MoFe in #67 was studied in PBEsol, where its electronic DOS in a window of about ±0.2 eV centered on the Fermi energy equals 0.760 states/eV per atom, its spin polarization around the Fermi energy equals 0.89 % and its maximum site-projected spin moment equals 2.215 μ_B.
Within PBEsol, the MnCoNi2 (110) surface in #216 (7.9 Å slab) (remark: doubtful) is found to have an electronic DOS in a window of about ±0.2 eV centered on the Fermi energy of 1.185 states/eV per atom.